First-principles data

Compound & Symmetry & Functional & Absorption threshold for vertical transitions at α = 1 μm⁻¹ [eV] & Theoretical absorption onset relative to the band gap [eV] & Absorption threshold for vertical transitions at α = 10 μm⁻¹ [eV] & Direct optical absorption coefficient α at λ = 589 nm [per μm] & Ideal solar cell efficiency η (thickness L = 0.5 μm, direct absorption) [%] \\
\hline
AlTa3P6O24 & R3, #146 & r2SCAN shifted to the HSE06 gap & 5.44 & 0.09 & 5.54 & 0.00 & 0.0 \\